Simulation summary

Rb<sub>2</sub>Li<sub>2</sub>PuO<sub>6</sub> [R-3m]; r²SCAN; basal-plane hole effective mass: 5.2 m_0; hole effective mass along the c axis: 7.2 m_0
ordered In<sub>0.5</sub>Ga<sub>0.5</sub>Te<sub>0.5</sub>Se<sub>0.5</sub> [P3m1]; r2SCAN+rVV10; basal-plane hole effective mass: 0.88 m_0; hole effective mass along the c axis: 0.13 m_0
K<sub>3</sub>TlBr<sub>4</sub> [I4/mmm]; r2SCAN+rVV10; basal-plane hole effective mass: 0.37 m_0
C<sub>2</sub>H<sub>8</sub>INS [P2<sub>1</sub>/c]; r2SCAN+rVV10; hole effective mass along the c axis: 0.72 m_0; m<sub>h</sub>* along b: 27 m_0